Simulation summary

- Si$_{2}$Ge$_{2}$H, 2D sheet, bromine replacing the outermost hydrogen: LDA theoretical bandgap energy 0.41 eV
- GeSe$_{2}$ (germanium diselenide) (I-42d), (110) face, 8.5 Å thick film: LDA (remark: doubtful: it includes the strain energy of another functional's geometry) surface formation energy 0.59 J m⁻²
- PtCuAl$_{3}$ (P3m1): revPBE N(E) within ~0.4 eV of E$_{F}$ 0.214 states/eV per atom
- La$_{3}$ScGe$_{3}$ (P-6m2), zirconium at the scandium position (Zr$_{Sc}$), 1/4 substitution: PBE ΔE$_{sub}$ 0.84 eV
- Pb$_{2}$O$_{3}$ (lead sesquioxide) (Cmcm), (010) face, 22.2 Å thick film: vdW-DF2 ionization potential (IP) 5.34 eV
- TaWS$_{4}$ (P-6m2), phosphorus at the sulfur position (P$_{S}$) (next to 3 Ta), 1/16 substitution: rev-vdW-DF2 N(E) within ~0.4 eV of E$_{F}$ 0.351 states/eV per atom
- TiSn$_{2}$S$_{6}$ (C2/m), 2D sheet, 2-layer: PBE+D3(BJ) ⟨d$_{NN}$⟩ 2.499 Å, thickness d from the bottommost to the topmost atom 8.823 Å, average interlayer spacing 5.752 Å
- Sc$_{3}$Zn$_{2}$InO$_{8}$ (Cm), neutral scandium vacancy defect (Vac$_{Sc}$) (site 1 of 3), 28-atom supercell, referenced to the pure elements: r2SCAN (remark: doubtful: it includes the strain energy of another functional's geometry) E$_{f}$ 12.94 eV